Calculated properties

crystal & space group & method & result \\
\hline
orthorhombic Cs$_{2}$Zn$_{3}$S$_{4}$ & Ibam & HSE06 & calculated least direct gap 3.99 eV \\
Nb6Mo3O18(SeO3)4(SeO4)2 & Cm & HSE06+D3 & calculated least direct gap 4.17 eV; density 4.32 g/cm³; energy above competing phases 53 meV/atom \\
orthorhombic CsCu$_{2}$NbTe$_{4}$ & Ama2 & HSE06 & calculated least direct gap 1.76 eV \\
double perovskite Cs$_{2}$CuSbCl$_{6}$ & - & HSE06 & calculated least direct gap 2.83 eV \\